DFT results

| Compound | System | Theory | Remark | Gallium-71 quadrupolar coupling C_Q [MHz] |
|---|---|---|---|---|
| amorphous InGaZnO4 of low density (5.53 g/cm³) | Ga atom (bonded to 4 O; 3.99 Å from the defect) at interstitial H (charge -1; as a hydroxyl; nearest metals In at 2.5 Å, In at 2.7 Å, Zn at 2.7 Å, In at 2.7 Å and In at 2.9 Å) | LAK on r2SCAN geometries | such values missed their lab check; a learned potential made the glass; metals trap two of the electrons, and in HSE06 such forms are almost never as stable as charge +1; includes a lasting rearrangement of the glass | -25.3 |